DFT results

Q: What does r2SCAN+rVV10 on rev-vdW-DF2 geometries give for an ordered monolayer of the sulfonic acid C12H26O3S (R-SO3H → RSO3* + ½ H2, R = dodecyl) on bare Ag(111) surface (3.47 molecules per nm², 1 per cell) (remark: this kind of calculation missed its lab check; such changes were mostly too negative)?
A: The WF shift vs. uncoated substrate is 0.81 eV.

Q: What does optB88-vdW on rev-vdW-DF2 geometries give for an ordered monolayer of the amine C18H39N (R-NH2 → RNH2*, R = octadecyl) on bare (100)-oriented MgO surface (3.79 molecules per nm², 1 per cell) (remark: this kind of calculation missed its lab check; such changes were mostly too negative)?
A: The Φ_coated − Φ_uncoated (step in E_vac at zero band bending) is -1.31 eV.

Q: What does optB88-vdW on rev-vdW-DF2 geometries give for an ordered monolayer of the phosphonic acid C4H11O3P (R-PO(OH)2 → RPO3H* + ½ H2, R = butyl) on bare CoSi2(111), ending in a Si-Co-Si trilayer (4.1 molecules per nm², 2 per cell) (remark: this kind of calculation missed its lab check; such changes were mostly too negative; noisy by about 0.05 eV; a packing that reacted further is lower, so the layer may not last)?
A: The WF shift vs. uncoated substrate is -1.84 eV.

Q: What does BEEF-vdW on rev-vdW-DF2 geometries give for an ordered monolayer of the thiol C6H5F9S (R-SH → RS* + ½ H2, R = 1H,1H,2H,2H-perfluorohexyl) on bare Co(0001) surface (2.72 molecules per nm², 1 per cell) (remark: this kind of calculation missed its lab check; such changes were mostly too negative)?
A: The WF shift vs. uncoated substrate is -0.67 eV.

Q: What does optB88-vdW on rev-vdW-DF2 geometries give for an ordered monolayer of the carboxylic acid C11H5F17O2 (R-COOH → RCOO* + ½ H2, R = 1H,1H,2H,2H-perfluorodecyl) on bare Rh(111) (2.68 molecules per nm², 1 per cell) (remark: this kind of calculation missed its lab check; such changes were mostly too negative; noisy by about 0.05 eV)?
A: The WF shift vs. uncoated substrate is -0.80 eV.

Task: estimate the optB88-vdW on rev-vdW-DF2 geometries result for an ordered monolayer of the carboxylic acid C8H8O2 (R-COOH → RCOO* + H*, R = benzyl, H* on a surface anion) on bare monoclinic HfO2(-111) substrate (4.58 molecules per nm², 2 per cell) (remark: this kind of calculation missed its lab check; such changes were mostly too negative).
Answer: Φ_coated − Φ_uncoated (step in E_vac at zero band bending) -0.91 eV

Task: estimate the optB88-vdW on rev-vdW-DF2 geometries result for an ordered monolayer of the amine C10H6F17N (R-NH2 → RNH2*, R = 1H,1H,2H,2H-perfluorodecyl) on bare (110)-oriented RuAl surface (2.28 molecules per nm², 2 per cell) (remark: this kind of calculation missed its lab check; r2SCAN+rVV10's magnetism here may be an artefact; such changes were mostly too negative; noisy by about 0.05 eV).
Answer: WF shift vs. uncoated substrate -0.94 eV

Q: What does optB88-vdW on rev-vdW-DF2 geometries give for an ordered monolayer of the alcohol C4H10O (R-OH → RO* + H*, R = butyl, H* on a surface anion) on bare rutile TiO2(110) (2.61 molecules per nm², 1 per cell) (remark: this kind of calculation missed its lab check; sensitive to the slab's thickness; such changes were mostly too negative)?
A: The Φ_coated − Φ_uncoated (step in E_vac at zero band bending) is -1.43 eV.

Q: What does optB88-vdW on rev-vdW-DF2 geometries give for an ordered monolayer of the phosphonic acid C12H24F3O3P (R-PO(OH)2 → RPO3H* + ½ H2, R = 12,12,12-trifluorododecyl) on bare Au(111) surface (4.58 molecules per nm², 1 per cell) (remark: this kind of calculation missed its lab check; such changes were mostly too negative; noisy by about 0.05 eV; without the herringbone reconstruction)?
A: The WF shift vs. uncoated substrate is 0.36 eV.

Q: What does r2SCAN+rVV10 on rev-vdW-DF2 geometries give for an ordered monolayer of the phosphonic acid C4H11O3P (R-PO(OH)2 → RPO3H* + H*, R = butyl, H* on a surface anion) on bare tetragonal SrTiO3(001), TiO2-ended (2.2 molecules per nm², 2 per cell) (remark: this kind of calculation missed its lab check; such changes were mostly too negative)?
A: The Φ_coated − Φ_uncoated (step in E_vac at zero band bending) is -0.61 eV.

Task: estimate the optB88-vdW on rev-vdW-DF2 geometries result for an ordered monolayer of the carboxylic acid C12H25NO2 (R-COOH → RCOO* + ½ H2, R = 11-aminoundecyl) on bare W(110) surface (3.54 molecules per nm², 1 per cell) (remark: this kind of calculation missed its lab check; such changes were mostly too negative; noisy by about 0.05 eV; a carboxylate has bent over, and binds through its carbon too).
Answer: WF shift vs. uncoated substrate -1.94 eV

Task: estimate the optB88-vdW on rev-vdW-DF2 geometries result for an ordered monolayer of the carboxylic acid C13H10O2 (R-COOH → RCOO* + ½ H2, R = biphenyl-4-yl) on bare Cu(100) surface (4.51 molecules per nm², 2 per cell) (remark: this kind of calculation missed its lab check; such changes were mostly too negative; noisy by about 0.05 eV).
Answer: WF shift vs. uncoated substrate -1.38 eV

Task: estimate the optB88-vdW on rev-vdW-DF2 geometries result for an ordered monolayer of the phosphonic acid C11H23O3P (R-PO(OH)2 → RPO3H* + ½ H2, R = undec-10-enyl) on bare (110)-oriented NiAl surface (3.46 molecules per nm², 2 per cell) (remark: this kind of calculation missed its lab check; such changes were mostly too negative; noisy by about 0.05 eV).
Answer: WF shift vs. uncoated substrate -1.44 eV

Q: What does rev-vdW-DF2 give for an ordered monolayer of the carboxylic acid C11H5F17O2 (R-COOH → RCOO* + ½ H2, R = 1H,1H,2H,2H-perfluorodecyl) on bare Al(111) surface (2.42 molecules per nm², 1 per cell) (remark: this kind of calculation missed its lab check; such changes were mostly too negative; a thicker slab binds a little more weakly)?
A: The WF shift vs. uncoated substrate is -0.71 eV.

Task: estimate the r2SCAN+rVV10 on rev-vdW-DF2 geometries result for an ordered monolayer of the alkene C14H28 (Ge-H* + R-CH=CH2 → Ge-CH2CH2R*, R = dodecyl) on Ge(111) with every atop Ge site capped by one H atom (4.81 molecules per nm², 2 per cell) (remark: this kind of calculation missed its lab check; such changes were mostly too negative).
Answer: Φ_coated − Φ_uncoated (step in E_vac at zero band bending) -0.88 eV

Task: estimate the r2SCAN+rVV10 on rev-vdW-DF2 geometries result for an ordered monolayer of the carboxylic acid C12H24O3 (R-COOH → RCOO* + H*, R = 11-hydroxyundecyl, H* on a surface anion) on bare (10-10)-oriented AlN surface (3.24 molecules per nm², 1 per cell) (remark: this kind of calculation missed its lab check; such changes were mostly too negative).
Answer: Φ_coated − Φ_uncoated (step in E_vac at zero band bending) -1.30 eV